DFT results

With RPBE//r²SCAN+rVV10, we obtain for the reaction SiH2(g) + H* → SiH3* (insertion in a surface bond) at a surface Si atom at a step's edge on H-covered Si(001)-2×1 with unrebonded SB steps (4.73 nm² cell) (remark: not checked against measurements; a structure isn't fully relaxed) an adsorption energy before reaction (negative if bound) of -0.56 eV and a reaction energy relative to the separated reactants of -2.16 eV.
With HSE06-D3(BJ)//r²SCAN+rVV10 with a CCSD(T) cluster correction, we obtain for the etch step (*O)SiF3 + HCl(g) → *OH + SiClF3(g) (HCl breaking the last Si-O back bond) on α-cristobalite SiO2(101) with 4.9 single silanols per nm² (1.63 nm² cell) (remark: not checked against measurements) a reactant adsorption energy (negative if bound) of -0.40 eV, an E(separated products) − E(separated reactants) of 0.64 eV, an energy of the adsorbed products relative to the separated reactants of 0.31 eV and a desorption energy of the gas-phase product of 0.33 eV.
With ωB97M-V//r²SCAN+rVV10, we obtain for the reaction SiCl4(g) → SiCl3* + Cl* (dissociative adsorption; SiCl3 goes to the Ge atom and Cl to the Si atom) at the two atoms of one dimer (bare Si and bare Ge) on otherwise H-terminated Si(001)-(2×1) (cell cross-section 2.36 nm² parallel to the surface) (remark: not checked against measurements) an adsorption energy before reaction (negative if bound) of -0.52 eV and a reaction energy relative to the separated reactants of -2.56 eV.
With rev-vdW-DF2//r²SCAN+rVV10, we obtain for the reaction SiH2Cl2(g) → SiH2Cl* + Cl* (dissociative adsorption; SiH2Cl goes to the C atom and Cl to the Si atom) at two bonded surface atoms (bare Si and bare C) on 4H-SiC(11-20) with all other sites capped by H (cell cross-section 1.07 nm² parallel to the surface) (remark: not checked against measurements) an adsorption energy before reaction (negative if bound) of -0.46 eV and a reaction energy relative to the separated reactants of -2.26 eV.
Calculations on the reaction SiHCl3(g) → SiCl3* + H* (dissociative adsorption) at the two atoms of one dimer (bare Ge and bare Ge) on clean Ge(001)-(2×1) (cell cross-section 2.56 nm² parallel to the surface) with rev-vdW-DF2//r²SCAN+rVV10 (remark: not checked against measurements) yield an adsorption energy before reaction (negative if bound) of -0.41 eV and a reaction energy relative to the separated reactants of -1.42 eV.
Calculations on the etch step (*N)2(*NH)SiF + H2O(g) → (*N)2SiF(OH)···*NH2 (H2O adding across the Si-N back bond (to *NH); biaxially strained by +4%) on β-Si3N4(0001) surface with 6.0 NH2 groups and 6.0 NH groups per nm² (computational cell spanning 1.62 nm² in the surface plane) with RPBE//r²SCAN+rVV10 (remark: not checked against measurements) yield a reactant adsorption energy (negative if bound) of -0.15 eV and a reaction energy from separated reactants to product of 1.08 eV.